Calculated properties

PBEsol run on Ca₂Ir₃PdGe₄ in P4̄m2, neutral iridium-site vacancy (4-fold site), 30-site supercell, all Δμ = 0 relative to the elemental phases finished: formation energy = 1.3 eV
r2SCAN run on HfTiTaPd (110) surface in P4mm, 6.8 Å slab finished: density of states within about 0.2 eV of the Fermi level = 1.128 states/eV per atom